Simulation summary

According to r2SCAN+rVV10, P4/mmm NbRu(111) on P4/nmm PbClF(001), fit 2 (remark: this method failed a lab check: work of separation) has an ideal work of separation of 1.32 J m⁻².
According to r2SCAN+rVV10, MgTe₂O₅(110) (Pbcn) on top of Cu₂O(110) (Pn3̄m), lattice match 2 has an ideal work of separation of 0.865 J m⁻², a shortest interfacial contact distance of 1.90 Å and a potential step due to the interface dipole of 0.638 eV.
According to r2SCAN+rVV10, InGaN₂(100) (Pmc2₁) [wurtzite (11-20)] on top of InGa₃N₄(010) (Cm) [wurtzite (11-20)] has an ideal work of separation of 3.96 J m⁻², a shortest interfacial contact distance of 1.93 Å and a potential step due to the interface dipole of 0.635 eV.
At the r2SCAN+rVV10 level, ZrPtGe(001) (Pnma) on top of HfN(100) (Fm3̄m) shows an ideal work of separation of 2.73 J m⁻², a shortest interfacial contact distance of 2.14 Å and a contact potential difference V_CPD of 2.57 eV.
According to r2SCAN+rVV10, Co₂MnGe(111) (Fm3̄m) on top of Pd₃P₂S₈(0001) (P3̄m1) (remark: this method failed a lab check: work of separation) has an ideal work of separation of 2.34 J m⁻².
According to r2SCAN+rVV10, I4/mmm WSi2(001) on P4/mmm MnGa(001) has an ideal work of separation of 4.12 J m⁻² and a shortest interfacial contact distance of 2.28 Å.
According to r2SCAN+rVV10, ZrGeO₄(001) (I4₁/a) on top of SrTe(100) (Fm3̄m) has an ideal work of separation of 0.633 J m⁻², a shortest interfacial contact distance of 2.69 Å and a potential step due to the interface dipole of 0.536 eV.
At the r2SCAN+rVV10 level, NbRu(101) (P4/mmm) on top of HfSiO₄(110) (I4₁/amd) (remark: this method failed a lab check: work of separation) shows an ideal work of separation of 1.67 J m⁻².
According to r2SCAN+rVV10, CaGeN₂(110) (I4̄2d) on top of TiO₂(100) (P4₂/mnm) has an ideal work of separation of 1.25 J m⁻², a shortest interfacial contact distance of 1.80 Å and a potential step due to the interface dipole of -1.31 eV.
At the r2SCAN+rVV10 level, R-3c InF3(10-14) on R-3c InBO3(10-14) shows an ideal work of separation of 2.20 J m⁻², a shortest interfacial contact distance of 2.10 Å and a potential step due to the interface dipole of 1.86 eV.
At the r2SCAN+rVV10 level, F-43m GaAs(110) on P2/c GdTaO4(001) shows an ideal work of separation of 0.601 J m⁻², a shortest interfacial contact distance of 1.94 Å and a potential step due to the interface dipole of 0.507 eV.
According to r2SCAN+rVV10, NbAs(101) (I4₁md) on top of 4H SiC(101̄0) (remark: this method failed a lab check: work of separation) has an ideal work of separation of 2.74 J m⁻².
According to r2SCAN+rVV10, TiSi₂(010) (Cmcm) on top of HfO₂(110) (Fm3̄m), lattice match 2 (remark: this method failed a lab check: work of separation) has an ideal work of separation of 2.65 J m⁻².
According to r2SCAN+rVV10, KCl(001) covered by Sc(0001) (remark: this method failed a lab check: a work of adhesion's change between two substrates) has an ideal work of separation of 0.370 J m⁻², an adhesion energy Wad (capped at twice the metal's surface energy) of 0.372 J m⁻² and an equilibrium contact angle of 139 °.
At the r2SCAN+rVV10 level, Sr₂Nb₂O₇(010) (Cmc2₁) on top of Ge(110) (Fd3̄m), lattice match 2 shows an ideal work of separation of 0.482 J m⁻², a shortest interfacial contact distance of 1.96 Å and a potential step due to the interface dipole of -0.902 eV.
According to r2SCAN+rVV10, YSi₂(101̄0) (P6/mmm) on top of CuAlTe₂(110) (I4̄2d) (remark: this method failed a lab check: work of separation) has an ideal work of separation of 0.867 J m⁻².